NiMnGe [P63/mmc]
functional: r²SCAN-L
net spin moment: 0.98 μ_B/atom